* K₂VBr₅ (space group C2): r²SCAN+U+rVV10 shifted to the HSE06 gap index of refraction for 589 nm light polarized perpendicular to the bc-plane 1.74, refractive index for 589 nm light polarised parallel to the b-axis 1.78, nc(589 nm) 1.78
* GdCu3(OH)6Cl3 (space group P-3m1): r²SCAN shifted to the HSE06 gap ordinary index no at 589 nm (E ⊥ c) 1.84, nc(589 nm) 1.80
* Ba2AgCuTe2F2 (space group P-4m2): r²SCAN shifted to the HSE06 gap ordinary index no at 589 nm (E ⊥ c) 2.69, nc(589 nm) 2.50
* Pr₄O₃Br₄ (space group Pmm2): r²SCAN shifted to the HSE06 gap refractive index for 589 nm light polarised parallel to the a-axis 2.96, refractive index for 589 nm light polarised parallel to the b-axis 2.70, nc(589 nm) 2.47
* CsPbAs (space group R3m): r²SCAN+rVV10 shifted to the HSE06 gap ordinary index no at 589 nm (E ⊥ c) 3.87, nc(589 nm) 3.02
* BaLa₂Ge₂S₈ (space group Cc): r²SCAN+rVV10 shifted to the HSE06 gap refractive index for 589 nm light polarised parallel to the b-axis 2.40, index of refraction at 589 nm approximately perpendicular to the bc-plane 2.41, RI at 589 nm (7° from the c axis) 2.45
* Al5Sb3Po3 (space group Pmm2): r²SCAN+rVV10 shifted to the HSE06 gap refractive index for 589 nm light polarised parallel to the a-axis 3.46, refractive index for 589 nm light polarised parallel to the b-axis 3.71, nc(589 nm) 3.76
* SmDyNBrCl₂ (space group C2/m): r²SCAN+rVV10 shifted to the HSE06 gap refractive index at 589 nm for light polarized at 19° to a 2.05, refractive index for 589 nm light polarised parallel to the b-axis 2.13, RI at 589 nm (47° from the c axis) 2.13
* Li₃MnAmN₃ (space group R3̄): r²SCAN shifted to the HSE06 gap ordinary index no at 589 nm (E ⊥ c) 2.39, nc(589 nm) 3.12
* ordered SnTe₀.₅Se₁.₅ (space group Pm): r²SCAN+rVV10 shifted to the HSE06 gap refractive index for 589 nm light polarised parallel to the a-axis 3.67, refractive index for 589 nm light polarised parallel to the b-axis 3.75, nc(589 nm) 3.79
* Cs₂K₃CuSb₂ (space group R3̄m): r²SCAN+rVV10 shifted to the HSE06 gap ordinary index no at 589 nm (E ⊥ c) 3.04, nc(589 nm) 3.80
* CsPu₂Br₆ (space group C2/m): r²SCAN+rVV10 shifted to the HSE06 gap refractive index for 589 nm light polarised parallel to the b-axis 1.72, refractive index at 589 nm for light polarized at 25° to a 1.86, RI at 589 nm (26° from the c axis) 1.92
* Ni5ZrO4(BO3)2 (space group Pmc21): r²SCAN+U shifted to the HSE06 gap refractive index for 589 nm light polarised parallel to the a-axis 2.03, refractive index for 589 nm light polarised parallel to the b-axis 2.05, nc(589 nm) 2.02
* C₁₉H₁₆ClRh (space group C2): r²SCAN+rVV10 shifted to the HSE06 gap refractive index for 589 nm light polarised parallel to the a-axis 1.89, refractive index for 589 nm light polarised parallel to the b-axis 1.97, refractive index along c* at a wavelength of 589 nm 2.11
* HgFeBrF₄ (space group C2/m): r²SCAN+U+rVV10 shifted to the HSE06 gap refractive index for 589 nm light polarised parallel to the b-axis 1.70, refractive index at 589 nm for light polarized at 4° to a 1.76, index of refraction at 589 nm almost perpendicular to the ab-plane 1.96
* CsScP2Se7 (space group C2): r²SCAN+rVV10 shifted to the HSE06 gap refractive index along c* at a wavelength of 589 nm 2.53, refractive index for 589 nm light polarised parallel to the b-axis 2.69, refractive index for 589 nm light polarised parallel to the a-axis 2.82
* GaGeI₃ (space group Cmcm): r²SCAN+rVV10 shifted to the HSE06 gap refractive index for 589 nm light polarised parallel to the a-axis 3.53, refractive index for 589 nm light polarised parallel to the b-axis 3.30, nc(589 nm) 3.38
* WO3 (space group P212121): r²SCAN shifted to the HSE06 gap refractive index for 589 nm light polarised parallel to the a-axis 2.40, refractive index for 589 nm light polarised parallel to the b-axis 2.48, nc(589 nm) 2.29; vs measured: WO3 (P21/c): refractive index 2.5 (single crystal, 298 K, mean of principal indices, modified Chaulnes method)
* GeIBr (space group P3m1): r²SCAN+rVV10 shifted to the HSE06 gap ordinary index no at 589 nm (E ⊥ c) 2.93, nc(589 nm) 2.74
* NiVBr6 (space group P-31m): r²SCAN+U+rVV10 shifted to the HSE06 gap ordinary index no at 589 nm (E ⊥ c) 1.82, nc(589 nm) 0.57
* CsTiPS₅ (space group P1̄): r²SCAN+rVV10 shifted to the HSE06 gap refractive index at 589 nm for light polarized at 29° to a 2.38, RI at 589 nm (40° from the c axis) 2.59, principal refractive index at 589 nm (3° from b) 2.91
* K₂Te₂O₇ (space group Imma): r²SCAN shifted to the HSE06 gap refractive index for 589 nm light polarised parallel to the a-axis 1.94, refractive index for 589 nm light polarised parallel to the b-axis 1.94, nc(589 nm) 2.01
* CsCuF₆ (space group R3̄m): r²SCAN shifted to the HSE06 gap ordinary index no at 589 nm (E ⊥ c) 1.95, nc(589 nm) 2.06
* LaPuH₂I₄ (space group P6̄m2): r²SCAN+rVV10 shifted to the HSE06 gap ordinary index no at 589 nm (E ⊥ c) 2.25, nc(589 nm) 2.17